Computed values

Al6GaP2As5 (space group Imm2, orthorhombic) / DFT-PBEsol / formation energy per atom -0.45 eV per atom
C10H8Br2F2N2Pd (space group P-1, triclinic) / rVV10 / formation energy per atom -0.27 eV per atom